Simulation summary

| crystal | space group | system | functional | holes' deformation potential [eV] |
|---|---|---|---|---|
| InSbSe | Pnma | temperature: 600, bands: hse06, carriers: holes, doping: 19 | strained cells' levels (r2SCAN, without spin-orbit coupling) | 1.4 |
| tetragonal silver thiogallate | - | - | strained cells' levels (r2SCAN, without spin-orbit coupling) | 2.4 |
| HfGeO$_{3}$ | No. 148 | - | strained cells' levels (r2SCAN, without spin-orbit coupling) | 1.3 |
| Cd4GeSe6 | Cc | - | strained cells' levels (r2SCAN, without spin-orbit coupling) | 1.4 |
| Ba2InSbO6 | Fm-3m | - | strained cells' levels (r2SCAN, without spin-orbit coupling) | 2.3 |
| Cu2InGaO4 | P-3m1 | - | strained cells' levels (r2SCAN, without spin-orbit coupling) | 1.9 |
| chalcopyrite cadmium germanium phosphide | - | temperature: 300, bands: hse06, carriers: holes, doping: 19 | strained cells' levels (r2SCAN, without spin-orbit coupling) | 1.1 |
| Ag2InAlO4 | P-3m1 | - | strained cells' levels (r2SCAN, without spin-orbit coupling) | 3.5 |